Calculated properties

Calculations on BaO3Sr3 in R3m, rhombohedral with HSE06 (remark: doubtful: it includes the strain energy of another functional's geometry) yield an energy of mixing from Ba4O3 and Sr4O3 in the P-43m structure of 8.507 meV/atom.